Calculated properties

Formula	Space group	Case	Method	Result
ordered Mg₀.₅Zn₀.₅GeO₃	R3	ε_biax = +3% in the (0001) plane	SevenNet-0 (machine-learned potential)	atomic volume 10.6 Å3/atom
VYAs₂	P4/mmm	-	DFT-LDA	density of states within about 0.4 eV of the Fermi energy 0.807 states/eV per atom; highest spin magnetic moment among all atomic sites 1.733 Bohr magnetons
VNb2GeSi5	I4mm	-	r²SCAN	density of states within about 0.2 eV of the Fermi energy 0.324 states/eV per atom
BiPF₁₀	P1̄	ε_biax = +1% in the (010) plane	PBE+D3(BJ)	calculated VBM–CBM gap 1.78 eV
Hg4ZnSe5	R3m	+0.5% biaxial strain in the (0001) plane	CHGNet 0.3.0 (machine-learned potential)	atomic volume 29.4 Å3/atom
ordered Ba₀.₅Ca₀.₅HfO₃	P4/mmm	using the BaSrHf₂O₆ cell parameters	PBE0	calculated smallest valence-to-conduction band gap at the same k-point 6.289 eV
SnCo₂Ag	Pmm2	-	GGA-PBEsol	magnetic moment 0.56 μB per atom
Gd3SnC	Pm-3m	-	GGA-PBE	atomic volume 24.2 Å3/atom